DFT results

When the removal of one surface atom as SiI4(g) on Si(100) slab with I surface coverage of 10.2 atoms per square nanometre, built from the bare p(2×2) surface with buckled dimers (1.18 nm² slab cell) is calculated with rev-vdW-DF2//r2SCAN+rVV10 (remark: not checked against measurements; a rebuilt layer, which a real surface needn't reach; an upper bound), the removal energy (at the easiest site found, with any ligands taken from the surface) is 1.36 eV.